Compound & Case & Method & Remark & Mean Z*$_{aa}$(Ti) [e] & Mean Ti BEC along b [e] & Mean Born effective charge Z*$_{cc}$ of Ti [e] & Mean Z*$_{aa}$(O) [e] & Mean O BEC along b [e] & Mean Born effective charge Z*$_{cc}$ of O [e] \\
\hline
rutile-structured TiO$_2$ & (001) layer strained 25% of the way to a lattice match with IrO$_2$, symmetry P42/mnm, ideal rutile parent-cell axes, a ≤ b & PBEsol on r2SCAN+rVV10 geometries & not checked against measurements & 6.36 & 6.36 & 7.61 & -3.18 & -3.18 & -3.81 \\
anatase-phase TiO$_2$ & (001)-oriented film under -3% biaxial strain, space group I41/amd, axes of the ideal anatase cell with a ≤ b & PBEsol on r2SCAN+rVV10 geometries & not checked against measurements & 6.54 & 6.54 & 5.47 & -3.27 & -3.27 & -2.74 \\